DFT results

| formula | case | theory | remark | common logarithm of the net per-site reaction rate in s⁻¹ at 250 °C, competition from other reactions ignored | common logarithm of the net per-site reaction rate in s⁻¹ at 400 °C, competition from other reactions ignored | common logarithm of the net per-site reaction rate in s⁻¹ at 550 °C, competition from other reactions ignored |
|---|---|---|---|---|---|---|
| amorphous SiO2 with 4.1 OH per nm² | reaction O-H* + MoCl5 → O-MoCl4* + HCl at a full inhibitor layer of dichlorodimethylsilane (bound by SiMe2Cl2 + H* → SiC2H6Cl* + HCl; 2.8 per nm²), less one molecule per cell,, 1.45 nm² cell, gas at 10 Pa | transition-state theory on r2SCAN+rVV10 | not checked against measurements; one patch of a glass that a learned potential made; the slab has a lower form; with estimated vibrations | -3.2 | -2.8 | -2.4 |